Computed values

Formula  Symmetry  System  Method  Remark  Result
low-density a-InGaZnO4 (ρ = 5.24 g/cm³)  -  O atom (bonded to 2 In, 1 Ga and 1 Zn; 2.70 Å from the defect) at an O vacancy holding two H (charge 0; as two H on metals; the missing O was bonded to 2 In and 1 Ga; nearest metals Ga at 1.8 Å, In at 2.3 Å, In at 2.4 Å, Ga at 3.2 Å and Ga at 3.4 Å)  HSE06 on r2SCAN geometries  such values missed their lab check; a learned potential made the glass  ¹⁷O quadrupole coupling constant (C_Q) 2.71 MHz
amorphous SiN:H network in which H makes up 20% of the atoms (Si44N62H26 cell)  -  reaction Si-H + CH3OH → Si-OCH3 + H2 of one molecule with one Si-H bond, at one Si–H bond of length 1.49 Å chosen for an energetically low product, with nearest neighbours 1 H and 3 N for the attacked atom and 1 Si for the leaving atom  r2SCAN+rVV10  barely checked against measurements; the glass is a bond-switching model; probably about 0.2 eV too low, to judge by coupled cluster on molecules  E(TS) − E(free molecule) − E(empty glass) 1.36 eV; transition-state energy above the molecule's lowest state beside the bond 2.10 eV
a free-standing (100) film of 8 cation layers cut from rock salt (Fm-3m) MgO  -  2×2 cell, with 4 HF taken up on each face per 35 Å² cell  r2SCAN+rVV10  not checked against measurements; it may have no barrier to the lower form; only metastable  E_surf (mean of both faces, relative to the crystal and free HF at 0 K) -1.45 J/m^2; energy relative to the bulk rock salt (Fm-3m) phase and free HF at 0 K -198.8 meV per cation; reaction energy per HF taken up by the bare film (negative if exothermic) -1.498 eV; relative energy (vs. this slab's lowest-energy structure found) 62 meV per cation
near-interface V_O in a HfO2/SiO2/Si(001) heterostructure  -  0.2 Å into the Si from interface 4, the lower (001) face of Si against SiO2, at a site bonded to 2 Si, Fermi level at the VBM of Si, against O2 molecules  r²SCAN  one site in one model; not checked against measurements  ΔHf (q = 0) 4.69 eV; ΔHf (q = -1) 6.99 eV; ΔHf (q = -2) 8.04 eV
elementary step CH3CHC(C)O* + O* → CH2CHC(C)O* + OH* on Ru(10-15)  -  -  optB88-vdW//rev-vdW-DF2  not checked against measurements  reaction energy at infinite separation of the adsorbed species 0.16 eV
SiH2I2(ads) on a-SiO2, Si-CH3 site density 4.1 /nm²  -  undissociated, 0.69 molecules/nm²  r2SCAN+rVV10  one small patch, and a learned potential made the glass  smallest interatomic distance between non-bonded adsorbate I and surface O atoms 3.53 Å; largest change in d(I–Si) from the free to the adsorbed molecule 0.013 Å; largest change in d(Si–H) from the free to the adsorbed molecule -0.001 Å
amorphous Al2O3 with 7.2×10¹⁴ OH/cm²  -  reaction O-H* + MoCl5 → O-MoCl4* + HCl at a full inhibitor layer of butylsilane (bound by SiH3(nBu) + H* → SiC4H11* + H2; 2.7 per nm²), 10 Pa gas pressure, 1.11 nm² cell  transition-state theory on rev-vdW-DF2//r2SCAN+rVV10  not checked against measurements; an unconfirmed saddle; one patch of a glass that a learned potential made; the separated products may be too high; the slab has a lower form; with estimated vibrations  log₁₀ of the net reaction rate per surface site (s⁻¹) at 250 °C, side reactions ignored -5.7; log₁₀ of the net reaction rate per surface site (s⁻¹) at 400 °C, side reactions ignored -5.0; log₁₀ of the net reaction rate per surface site (s⁻¹) at 550 °C, side reactions ignored -4.5
monoclinic YAl3N4  Cm  chromium substituting for aluminum, ordered compound, not a random alloy, Wyckoff site 2a, 4 × N at d_avg = 1.95 Å  DD-RSH-CAM  -  shortest Cr–N separation, defect charge +3 1.70 Å; Cr dopant offset from the lattice site at q = +3 0.26 Å; shortest Cr–N separation, defect charge +1 1.79 Å; Cr dopant offset from the lattice site at q = +1 0.05 Å; shortest Cr–N separation, defect charge 0 1.91 Å; Cr dopant offset from the lattice site at q = 0 0.09 Å
a free-standing (011) film of 8 cation layers cut from polar orthorhombic (Pca21) Hf0.5Zr0.5O2  -  polar axis c, Hf and Zr in alternate planes, with 1 × (O replaced by 2 Cl) on each face per 37 Å² cell, faces named by its polarization as cut  LDA on r2SCAN+rVV10 geometries  not checked against measurements; the film left that phase as it relaxed, and what it became depends on the search  slab excess energy over the bulk crystal and isolated HCl and H2O at 0 K, divided by the combined area of both faces 0.768 J/m^2; ΔE vs. bulk m-phase (P21/c) and free HCl and H2O at 0 K 267.8 meV per cation; ΔE_vac (P+ surface minus P− surface) -0.07 eV
the gas-phase reaction B(iBu)Cl2 → BHCl2 + Me2C=CH2  -  -  PBE0-D3(BJ)  not checked against measurements  enthalpy of reaction at 298 K 135.0 kJ mol⁻¹; entropy change of the reaction at 298 K and 1 bar 162 J/(mol K)
P_Si at a Si dangling-bond site backed by three C atoms near the SiO2/4H-SiC{0001} interface  -  d = 0.8 Å into 4H-SiC, interface 1: SiO2/Si-face 4H-SiC(0001)  HISS  one site in one model; the same calculation in HSE06 missed its lab check  Fermi level above the 4H-SiC VBM at which charge states +2 and +1 have equal formation energy 0.06 eV; Fermi level above the 4H-SiC VBM at which charge states +1 and 0 have equal formation energy 1.17 eV
SrTiO3 perovskite (2 Gd_Sr + 1 Sr vacancy per 4 f.u.)  -  most stable of the arrangements considered, mechanically free, symmetry Pm  r2SCAN+rVV10  not checked against measurements  average Gd bond length 2.415 Å; smallest nearest-neighbor distance around Gd 2.318 Å; effective coordination number of Gd 8; greatest distance of any Gd atom from its ideal site 0.34 Å; average Sr bond length 2.618 Å; smallest nearest-neighbor distance around Sr 2.424 Å